{"formula": "Ca3AsP", "sg": "#73", "xc": "r2SCAN", "volumetric mass density [g/cc]": 2.41, "energy above the lowest-energy combination of other phases [meV atom⁻¹]": 23, "cohesive energy Ec [eV per atom]": 3.83}